InCl$_2$(H$_2$O)–PH$_2$ + H$_3$O⁺(aq) (In–P acid hydrolysis, InP cluster model), microsolvated by 3 additional H2O, c(etchant) = 1 mol/L, bond hydrolysis by ωB97M-V/C-PCM//B3LYP-D4 (remark: this method missed its lab check; includes the metal's uptake of water; the metal may hold too few waters) → Gibbs free energy of association of the separated reactants into the reactant complex at 25 °C 30.6 kJ/mol, ΔG(TS1) vs. separated reactants (H transfer, 25 °C) 77.9 kJ/mol, free-energy change at 25 °C from the separated reactants to the intermediate with the bond unbroken and no new group besides water on the metal -9.4 kJ/mol, free energy of the second transition state (In–P bond breaking) relative to the isolated reactants at 25 °C 15.3 kJ/mol, Gibbs energy ΔG of the post-reactive complex relative to the reactants at infinite separation (25 °C) -1.4 kJ/mol